r2SCAN meta-GGA run on Na3CuAl4O8 (P1) finished: magnetization M = 0.00 μB per atom
r2SCAN meta-GGA run on hexagonal CsPmO2 (P63/mmc, hexagonal) finished: crystal density = 6.49 g/cm³, formation energy ΔE_cp relative to the most competing phases = -63 meV per atom